Calculations on BeSiBiP in Cc, No. 9 with r2SCAN meta-GGA yield a lattice contribution to the thermal conductivity along a at 300 K (Boltzmann transport, r2SCAN functional) of 34.48 W m-1 K-1, a phonon thermal conductivity along b at 300 K from r²SCAN Boltzmann transport calculations of 33.00 W m-1 K-1, a phonon thermal conductivity along the c axis at 300 K from r2SCAN Boltzmann transport calculations of 33.32 W m-1 K-1, a thermal-conductivity-weighted median phonon mean free path at 300 K from r2SCAN BTE calculations of 743.6 nm, an isotopically pure average lattice thermal conductivity at 300 K (r2SCAN, BTE) of 33.90 W m-1 K-1 and a relative weight of four-phonon processes in the scattering of heat-conducting phonons at 300 K (r2SCAN Boltzmann transport) of 6.7 %.
Calculations on TaMn2 in P6_3/mmc, No. 194 with r2SCAN meta-GGA yield a site magnetic moment (max.) of 2.76 μ_B, a μ_0M_s of 0.00 T, an absolute DOS spin polarization at EF of 0.00 % and a lowest energy among non-FM spin configurations, referenced to FM of -90 meV per magnetic atom.